{"compound": "tetragonal TiCoNiCu(110)", "space_group": "P4mm, tetragonal", "system": "6.3 Å thin film", "method": "PBEsol+SOC", "near-Fermi-level density of states (DOS, window half-width ≈ 0.2 eV) [states/eV per atom]": 0.880, "maximum site-projected spin moment [μB]": 0.577, "magnitude of the largest atomic orbital magnetic moment [μB]": 0.030}
{"compound": "tetragonal Sc₄PdAg₃", "space_group": "P4/mmm, tetragonal", "method": "optB88-vdW", "near-Fermi-level density of states (DOS, window half-width ≈ 0.2 eV) [states/eV per atom]": 0.860}